- tetragonal AlInBeTe4 [I-4, no. 82]: r²SCAN+rVV10 density 5.17 g/cm³, energy above competing phases -4 meV/atom, cohesive energy 3.36 eV/atom
- Tl4Pt4O13 [F-43m], no spin: DFT-r2SCAN density 11.36 g/cm³, cohesive energy 4.03 eV/atom
- orthorhombic AgGd2Si3 [Fddd, no. 70]: r²SCAN+rVV10 density 7.00 g/cm³, energy above competing phases -27 meV/atom, cohesive energy 5.04 eV/atom, states at Fermi level 0.31 per eV per atom
- trigonal Ni4Li3Si2 [P-3m1, no. 164]: DFT-r2SCAN density 5.36 g/cm³, energy above competing phases 23 meV/atom, cohesive energy 4.04 eV/atom, states at Fermi level 0.49 per eV per atom
- triclinic Al31Ba16AsO64 [P1, no. 1]: DFT-r2SCAN density 4.12 g/cm³, energy above competing phases 15 meV/atom, cohesive energy 6.21 eV/atom
- orthorhombic Ga2BaSe4 [Cccm, no. 66]: r²SCAN+rVV10 density 4.91 g/cm³, energy above competing phases -29 meV/atom, cohesive energy 4.00 eV/atom; vs measured: density = 4.78 g/cm³ (SrAl2Se4 type, directly measured density)
- monoclinic ZnAu7 [C2/m, no. 12]: r²SCAN+rVV10 density 17.82 g/cm³, energy above competing phases 12 meV/atom, cohesive energy 3.61 eV/atom, states at Fermi level 0.28 per eV per atom
- hexagonal Bi2CoSc6 [P-62m, no. 189]: r²SCAN+rVV10 density 6.11 g/cm³, energy above competing phases 7 meV/atom, cohesive energy 4.43 eV/atom, states at Fermi level 0.60 per eV per atom
- c-In2O3: r²SCAN+rVV10 density 7.09 g/cm³, energy above competing phases -525 meV/atom, cohesive energy 4.65 eV/atom; vs measured: density = 7.12 g/cm³ (cubic), cohesive energy = 4.46 eV per atom (heats of formation)
- FeAlSi [Cmcm], no spin: DFT-r2SCAN density 4.90 g/cm³, cohesive energy 4.56 eV/atom, states at Fermi level 0.237 per eV per atom
- IrS2 [Pnma]: DFT-r2SCAN density 8.43 g/cm³, energy above competing phases -50 meV/atom, cohesive energy 4.86 eV/atom; vs measured: density = 8.43 g/cm³ (298 K), cohesive energy = 4.77 eV per atom
- Mg2Rh3Sb [P-3m1]: DFT-r2SCAN density 8.70 g/cm³, energy above competing phases -2 meV/atom, cohesive energy 4.35 eV/atom, states at Fermi level 0.35 per eV per atom